First-principles data

Compound & Space group & System & Method & Result \\
\hline
BeZn3Te4 & P-43m & - & LDA & volume 25.3 Å^3/atom \\
Ta2NbGe2 & P4/mbm, no. 127 & (100) slab, 3.4 Å thick film & vdW-DF2 & workfunction 4.73 eV \\